r²SCAN gives a (011)-oriented surface of BaCuO₂(O₂) (space group #2) (BaO-terminated, with O beneath) a direction-averaged surface stress (tensile positive) of 0.0 N/m.
r²SCAN gives the (10-10) surface of ErIrSn (space group P-62m) (ending in Er over Ir) a direction-averaged surface stress (tensile positive) of 1.7 N/m.